DFT results

* Ni6BSi2 (space group #157), neutral vacancy on the nickel sublattice (12-fold site), 27-atom supercell: MS-B86bl density of states within about 0.4 eV of the Fermi energy 0.462 states/eV per atom
* (10-10) PtPd3Te8 surface (space group #164), 3.5 Å thin film: DFT-PBEsol electron affinity χ 4.39 eV
* Ca3Pt7Al2 (space group #12), neutral aluminum-on-calcium antisite defect (20-fold site), 36-atom supercell: hybrid DFT (HSE06) density of states within about 0.4 eV of the Fermi energy 0.288 states/eV per atom
* SmBiO2Br2 (space group P4mm): DFT (r2SCAN) largest atomic spin magnetic moment 4.879 Bohr magnetons
* Ba2ZrTiO6 (space group #225): SevenNet-0+D3(BJ) (machine-learned potential) V/N 13.9 A^3/atom
* (11-20) WTi2VC4 surface (space group #160), 6.0 Å thin film: r²SCAN+SOC (remark: doubtful: it includes the strain energy of another functional's geometry) surface formation energy 3.23 J/m²
* In2TeS4 (space group #87): DFT-PBEsol electron band mass 0.28 m₀
* (110) Hf2RhZn surface (space group #123), 11.6 Å thin film: r²SCAN+rVV10+SOC density of states within about 0.2 eV of the Fermi energy 0.766 states/eV per atom
* (001) TiNbSi4 surface (space group #12), 14.3 Å thin film: DFT (r2SCAN) density of states within about 0.2 eV of the Fermi energy 0.438 states/eV per atom
* BiAt (space group #12), neutral vacancy on the bismuth sublattice (5-fold site), 24-atom supercell: PBEsol+D3 calculated largest gap near EF 0.314 eV, calculated gap between the highest occupied and lowest unoccupied levels 0.000 eV
* MoRu2Ni (space group #123), substitutional aluminum impurity at the nickel site, substitution level 1/8: HISS density of states within about 0.4 eV of the Fermi energy 0.439 states/eV per atom
* antiperovskite Sr3SnO (space group Pm-3m), Se substituting for Sn, 1 in 8: SevenNet-0 (machine-learned potential) substitution energy -1.03 eV
* Y5AgZn2 (space group Fmmm), neutral Y vacancy (15-fold site), 32-atom cell, from the pure elements: DFT-PBEsol defect formation energy 2.23 eV
* Sc2ZrNiAu2Al3, (010)-oriented film, ~12 Å thick ({10-10} of the parent hexagonal lattice), outermost Au replaced by Cu: hybrid DFT (HSE06) density of states within about 0.2 eV of the Fermi energy 0.453 states/eV per atom
* Ga5AlPAs5 (space group #8), neutral vacancy on the arsenic sublattice (site 4 of 5), 36-atom cell, μi = μi(pure element): PET-OMAD-S (machine-learned potential) defect formation energy 2.87 eV
* (001) Nb2V2C3 surface (space group #12), 14.9 Å thin film: hybrid DFT (HSE06) (remark: doubtful: it includes the strain energy of another functional's geometry) surface formation energy 2.41 J/m²